crystal; system; theory; remark; dissociation energy at 0 K [eV]
gas-phase dissociation PtMe2(cod)⁺ → PtMe(cod) + CH3⁺; cod: 1,5-cyclooctadiene; ωB97M-V//ωB97X-D3(BJ); not checked against measurements; 5.18
gas-phase dissociation BMeCl⁺ → BMe + Cl⁺; -; ωB97M-V//ωB97X-D3(BJ); not checked against measurements; 10.45
formation of the CoCl2⁻ product ion from gas-phase CoCl2(NH2)⁻ by NH2 loss; -; ωB97M-V//ωB97X-D3(BJ); not checked against measurements; 2.33
gas-phase dissociation MoO(NMe2)⁺ → MoO⁺ + NMe2; -; ωB97M-V//ωB97X-D3(BJ); "not checked against measurements; a ground state's spin is unsure"; 3.99